Within PET-OMAD-S (machine-learned potential), K2CdSiTe4 (space group I-42m) is found to have a lowest Γ-point phonon frequency excluding acoustic modes (imaginary reported as negative) of 39.78 1/cm.
The neutral point defect Rh_{Ru} in Rh3Ru (space group I4/mmm) (rhodium-rich, 32 atoms/cell) was studied in PET-OMAD-S (machine-learned potential), where its formation energy equals -0.05 eV.